Computed values

* β-Si₃N₄(101̄0) with 4.5 NH₂/nm² and 4.5 NH/nm², band of the antisymmetric C-H stretch of CH3 bonded to N (the highest in wavenumber of 3 such; 5 modes per cell) at the reacting site after the step N-H* + Hf(NMe2)4 → N-Hf(NMe2)3* + HNMe2, 1.3 nm² surface cell: DFT-PBEsol (remark: the product may have lower forms) average bond length for the stretching mode 1.106 angstrom
* hafnium silicate in #141, Ti dopant on a Hf site adjacent to a missing O atom, charge -2, spin 1, about Cs symmetry, nucleus: O with 1 Si at 1.69 Å and 2 Hf at 2.14 to 2.22 Å, 3.97 Å from the atom with the most spin: DFT-HSE06 atomic p spin population ρ_p (PAW sphere) -0.002 electrons
* pristine W(110), O atom (bonded to H and O, and to W of the surface) of intact adsorbed H2O2, areal coverage of 0.88 per square nanometer: r2SCAN ΔSCF on r2SCAN+rVV10 geometries (remark: its lab check passed, but had no case like this; at best metastable, as a reacted form is lower) binding energy of the O 1s photoemission line (zero at the Fermi level, calibrated using one measured line) 533.11 eV
* reaction Cu(P(CH3)3)Cp(g) + 25/4 O2(g) → Cu(s) + P(CH3)3(g) + 5 CO2(g) + 5/2 H2O(g): rev-vdW-DF2 (remark: this method missed its lab check, putting depositions too far uphill) ZPE-uncorrected reaction energy (electronic energies only) -26.76 eV, free energy of reaction, ΔG_r, at 200 °C and a partial pressure of 1 bar for each gas -27.19 eV, free energy of reaction, ΔG_r, at 300 °C and a partial pressure of 1 bar for each gas -27.31 eV, free energy of reaction, ΔG_r, at 400 °C and a partial pressure of 1 bar for each gas -27.44 eV
* amorphous phase of Zn₂SiO₄, reaction Zn-O + HCl → Zn-Cl + H-O of one molecule with one Zn-O bond, minimum over the sampled bonds of this type: PBE0-D3(BJ) on r2SCAN+rVV10 geometries (remark: the same calculation in r2SCAN+rVV10 missed its lab check on reaction energies; a learned potential made the glass; the search is unsure in glasses with a metal; the attacked bond doesn't fully break) reaction energy ΔE referenced to the isolated molecule and the bare glass, negative if favorable -2.17 eV
* CO-precovered Mo(110) (12.5 CO per nm²) with adsorbed H₂, supercell area of 1.12 nm²: rev-vdW-DF2 (remark: a rough estimate, and no saddle) E_pen through the adlayer (relative to the gas phase) 1.17 eV
* interstitial-type Zn defect near the boundary of non-crystalline HfO₂ on non-crystalline In₃GaZn₂O₈, 3.9 Å into the amorphous HfO2 from interface 2, bonded to 5 O at charge +2, Fermi level at the VBM of amorphous In3GaZn2O8, against hcp Zn: HISS (remark: one site in one model; a hybrid's energy for a metal is a doubtful reference; not checked against measurements) defect formation energy in charge state +2 -6.63 eV
* a-GaZnO (Ga:Zn = 2:1), O atom (bonded to 1 Ga and 2 Zn at 1.81 to 1.95 Å), defect-free, melt-quenched sample 5: HSE06 on r2SCAN geometries (remark: such values missed their lab check; a learned potential made the glass) ¹⁷O C_Q 4.67 MHz
* reaction H2* → 2 H* on Ni-terminated δ-Ni2Si(100) (axes b < a < c) precovered with 11.5 H per nm², supercell area of 1.05 nm²: rev-vdW-DF2 (remark: not checked against measurements) reaction energy for separately adsorbed reactants and products 0.44 eV
* perovskite GdScO3, (110) film at +2% biaxial strain, space group Pnma: DFT-PBEsol (remark: not checked against measurements) total-energy difference (strained minus stress-free cell) 11.9 meV per formula unit, average in-plane stress (tensile positive) 1.5 GPa
* reaction Ni(CH2CHCH2)(Cp)* → Ni(CH2CHCH)(Cp)* + H* on Al/Ni-terminated NiAl(110) precovered with 2.1 CH3CH(CH2)CH3 per nm², supercell area of 0.94 nm²: harmonic transition-state theory on RPBE//rev-vdW-DF2 (remark: may be too fast, as any rise to the separated fragments isn't counted; the reactant is unbound in this method, so this means little) log10 k_f(200 °C) in s⁻¹ -1.9, log10 k_f(300 °C) in s⁻¹ 0.6, log10 k_f(400 °C) in s⁻¹ 2.3
* single Co adatom on N-covered Ru(0001) (θ_N = 0.25 ML): RPBE (remark: the same calculation in r2SCAN+rVV10 missed its lab check on metal adatoms; the added element's arrangement is assumed) atomic adsorption energy with respect to the isolated atom (negative means binding) -3.172 eV
* a-GaZnO (Ga:Zn = 1:2), Zn atom (bonded to 5 O; to 4 O without the defect; 2.53 Å from the defect) at interstitial H (charge +1; as a hydroxyl; nearest metals Ga at 2.2 Å, Ga at 2.4 Å, Zn at 2.5 Å, Zn at 2.7 Å and Zn at 2.9 Å): DFT-r2SCAN (remark: not checked against measurements; a learned potential made the glass; without the cell's charged background, about 0.2 eV higher per unit of positive charge; with the core hole its sign may differ) initial-state chemical shift of the Zn 1s binding energy from its mean in the defect-free film 0.44 eV, initial-state zinc 1s core-electron binding energy minus that of the same atom without the defect 0.36 eV
* W-site Pt in amorphous W₆₄B₂₀N₁₆, averaged over the different sites: DFT-r2SCAN (remark: not checked against measurements; a learned potential made the glass; sites were chosen for an easy hop of the host's atom) solute–vacancy binding energy for an adjacent W vacancy (positive = attraction) 0.33 eV, ΔE‡ for the hop into a neighboring W vacancy 0.49 eV, vacancy-mechanism activation energy referenced to W self-diffusion, ΔE_m − E_b with E_b positive for attraction -0.73 eV
* amorphous phase of As₂Se₃, reaction Se-Se + HCl → Se-Cl + H-Se of one molecule with one Se-Se bond, avg. over 2 typical bond sites: PBE0-D3(BJ) on r2SCAN+rVV10 geometries (remark: barely checked against measurements; a learned potential made the glass; probably about 0.2 eV too low, to judge by coupled cluster on molecules; many such bonds gave no path; at some sites a higher saddle may lie on the way) reaction barrier measured from the free molecule and the empty glass 1.33 eV, activation energy E_a from the lowest-energy pre-reaction state at the bond 1.62 eV
* a-InZnO (In:Zn = 1:5), Zn atom (bonded to 4 O; 3.69 Å from the defect) (the higher in coupling of 2 such) at an O vacancy holding one H (charge -1; as H on metal; the missing O was bonded to 2 In and 2 Zn; nearest metals Zn at 1.8 Å, Zn at 2.0 Å, In at 2.3 Å, In at 2.7 Å and Zn at 3.4 Å): LAK on r2SCAN geometries (remark: such values missed their lab check; a learned potential made the glass; it may ionize in a larger cell; metals trap two of the electrons, and in HSE06 such forms are almost never as stable as charge +1) ⁶⁷Zn quadrupolar coupling constant C_Q 25.0 MHz